With r2SCAN meta-GGA, we obtain for CrB-type LaGa a magnetic moment of 0.04 μB/atom.

Calculations on ScInTe3 (P3m1) with optB86b-vdW yield a magnetic moment of 0.00 μB/atom.

Calculations on Cu2FeI4 (I-42m) with HSE06 hybrid DFT yield a calculated least direct gap of 2.60 eV, a density of 4.97 g/cm³ and an energy above competing phases of 7 meV/atom.

Calculations on clinoenstatite (MgSiO3) (P21/c) with diffusion Monte Carlo on cohesion (with LDA's fixed nodes, against r2SCAN) yield a correction by diffusion Monte Carlo to the cohesive energy of 0.01 eV per atom.

With r2SCAN+rVV10, we obtain for Sc3SnB (Pm-3m) a calculated band gap of 0.00 eV.

Calculations on La2CuFeO6 (R-3) with r2SCAN meta-GGA yield a density of 6.99 g/cm³, an energy above competing phases of -24 meV/atom and a cohesive energy of 5.90 eV/atom.

With r2SCAN+rVV10, we obtain for the (312) surface of ZnBe2Te3 (Imm2) a surface energy of 0.52 J/m2.

Calculations on BaAuO2 (C2/m) with r2SCAN meta-GGA yield a formation energy of -1.63 eV/atom.

Calculations on the spiroffite-type Co2Te3O8 (111) surface with r2SCAN meta-GGA yield an ionization potential of 4.86 eV.

With r2SCAN meta-GGA, we obtain for the Mn2VAl (210) surface (Fm-3m) a surface energy of 2.06 J/m2.

With HSE06 hybrid DFT, we obtain for CdAlSbTe (R3m) a formation energy of -0.41 eV/atom.

Calculations on GaMoF6 (R-3) with r2SCAN+U yield a formation energy of -2.86 eV/atom.